## Zn2PtNiSr [Cmcm, no. 63]
PBEsol results
incompressibility: 94 GPa

## PbSi7C2Ge6 [Imm2], -0.8% uniaxial strain along [001]
r2SCAN results
unit cell dimension a: 7.391 Å
cell length b: 7.604 Å
unit-cell parameter c: 10.74 Å
crystallographic density Dx: 4.749 g/cm^3
mean distance to the closest neighbouring atom: 2.195 Å
shortest center-to-vertex distance in the Si coordination polyhedron: 1.975 Å

## MoNbSi2C4 [P3m1, no. 156], external pressure of 4 GPa
r2SCAN+SOC results
density of states within about 0.2 eV of the Fermi energy: 0.435 states/eV per atom

## BSiAsN4 [R3], on the lattice of BSiPN4
HSE06 results
mean distance to the closest neighbouring atom: 1.482 Å
As-site bond length averaged over the 4 nearest neighbours: 1.713 Å

## Al2Ta3Ti3C4 [P-3m1, no. 164]
PET-MAD-S 1.6 (machine-learned potential) results
cell volume per atom: 13 Å3/atom

## Ta2SiC [R-3m]
PBEsol results
E_f: -0.4 eV atom⁻¹

## ordered CuAl0.5Ga0.5O2 [P-6m2, no. 187], superlattice period 2 + 2
PBEsol results
electron effective mass: 0.65 mₑ

## ZnAl2Se3Te [P1]
r2SCAN results
unit cell dimension a: 5.693 Å
cell length b: 5.719 Å
unit-cell parameter c: 6.790 Å
crystallographic density Dx: 4.426 g/cm^3
mean distance to the closest neighbouring atom: 2.447 Å
average distance between Al and its 4 nearest neighbours: 2.461 Å

## Pb4CdS5 [I4/m]
PET-OMat-S (machine-learned potential) results
remark: without LO-TO splitting
highest phonon wavenumber at q = 0 (without LO–TO splitting): 216 cm^-1

## VBaF6 [R-3m, no. 166]
PBEsol results
elastic stiffness constant C44: 13.31 GPa
maximum site-projected spin moment: 0.824 μ_B
ν_VRH: 0.349
polycrystalline longitudinal sound velocity: 4.259 km/s
transverse sound velocity vt of the polycrystalline aggregate: 2.051 km/s
Debye characteristic temperature from elastic data: 285.7 K

## Al4RhSrSi2 [P4/mmm, no. 123]
r2SCAN results
elastic stiffness constant C33: 166.0 GPa
elastic stiffness constant C44: 65.80 GPa
ν_VRH: 0.240
polycrystalline longitudinal sound velocity: 6.625 km/s
transverse sound velocity vt of the polycrystalline aggregate: 3.876 km/s
Debye characteristic temperature from elastic data: 485.2 K

## Zn3AsBrCl2 [Pm, no. 6]
PET-OMAD-S (machine-learned potential) results
arithmetic mean of the Voigt and Reuss shear moduli: 13.40 GPa
VRH Young's modulus: 34.78 GPa
highest Γ-point phonon frequency of the simulation cell: 305.6 cm^-1
mixing energy relative to Zn3AsCl3 and Zn3AsBr3 in the Pm structure: 5.893 meV per atom
ν_VRH: 0.298
polycrystalline longitudinal sound velocity: 3.422 km/s

## LiMg2 [C2/c, no. 15]
r2SCAN results
Li-site bond length averaged over the 10 nearest neighbours: 3.101 Å

## ThAgLiRb2O4 [Cm, no. 8]
r2SCAN results
electron effective mass: 0.73 mₑ

## strontium thioaluminate (SrAl2S4) [I422, no. 97], +1.6% biaxial strain in (110), no Poisson relaxation
DSH results
computed Eg^dir: 5.841 eV

## Cu2AuMg3 [P-3m1, no. 164]
r2SCAN results
electrical resistivity at 300 K: 5 uOhm cm

## TiHf2Mg [P4/mmm, no. 123]
r2SCAN-L results
E_f: 0.1 eV atom⁻¹

## thortveitite-type Sc2Ge2O7 [C2/m]
HSE06+BSE results
Eb (lowest direct exciton): 0.879 eV
lowest bright exciton energy: 5.465 eV
BSE refractive index at 589 nm: 1.992
observed: refractive index = 1.847

## Be4HgSe4Te [Imm2, no. 44]
LAK results
remark: doubtful
electron effective mass: 0.58 mₑ

## CuAlSTe [I212121]
HSE06 results
computed band gap: 1.8 eV

## AlB2-type scandium diboride, +0.8% isotropic strain within the (0001) plane
PBEsol results
unit cell dimension a: 3.153 Å
unit-cell parameter c: 3.478 Å
crystallographic density Dx: 3.691 g/cm^3
mean distance to the closest neighbouring atom: 2.053 Å
shortest center-to-vertex distance in the Sc coordination polyhedron: 2.518 Å
longest center-to-vertex distance in the Sc coordination polyhedron: 2.518 Å
observed: unstrained ScB2 (P6/mmm): density = 3.65 g/cm³; unstrained ScB2 (hexagonal, P6/mmm): a = 3.146, c = 3.518 Å

## V2BaAs2O11 [R-3m, no. 166]
MACE-MPA-0 (machine-learned potential) results
remark: without LO-TO splitting
highest phonon wavenumber at q = 0 (without LO–TO splitting): 934 cm^-1

## TaCrC [P3m1]
HSE06 results
elastic stiffness constant C13: 143.7 GPa
elastic stiffness constant C33: 517.9 GPa
elastic stiffness constant C44: 108.3 GPa
ν_VRH: 0.263
polycrystalline longitudinal sound velocity: 6.377 km/s
transverse sound velocity vt of the polycrystalline aggregate: 3.616 km/s

## SnGaPt4 [P4/mmm, no. 123]
PBEsol results
computed band gap: 0.0 eV